Computed values

Neutral Vac_Ga (next to 5 Ga) in BaIrGa6 [P4/mmm, #123] (32-atom cell, chemical potentials of the pure elements) was studied in vdW-DF-C09 (remark: doubtful: it includes the strain energy of another functional's geometry), where its ΔE_f equals 1.36 eV.

Sb_Se (site 2 of 2) in LaCu2BiO2Se2 [P4mm, #99] (1 out of 8) was studied in r2SCAN+D4, where its computed electronic gap between occupied and empty levels equals 0.000 eV.

InGa2Al3P6 [R3, #146] was studied in DFT-r2SCAN, where its effective mass of electrons equals 0.31 m_e.

Within PET-OMat-S (machine-learned potential), the (100) surface of CoAu3Cu2Sn6 [C2/m] (19.4 Å film) is found to have a surface energy γ of 0.74 J/m^2.